First-principles data

With r²SCAN+U, we obtain for Mg4MnO5 (P2/c) a volume per atom of 10 Å³ per atom.

With r²SCAN+rVV10, we obtain for cobalt silver arsenide (CoAgAs) (P4/nmm) a computed bandgap of 0.0 eV.

With PBEsol+DMFT at 600 K with a fixed double counting, we obtain for Ba2Mn3Sb2O2 (I4/mmm) a smaller of the magnetic-ion shares of the valence and conduction band edge states in DMFT, taken as 0 when no gap exists or a wide band sets it of 0.00 % and a mean long-time local moment on manganese in dynamical mean-field theory of 4.14 μ_B.

With r²SCAN, we obtain for copper zinc oxide (CuZn2O3) (P-4m2) a largest atomic magnetic moment of 0.59 μ_B, a J_s of 0.00 T and an energy gain of the FM state over the most stable alternative spin configuration of -42 meV per magnetic atom.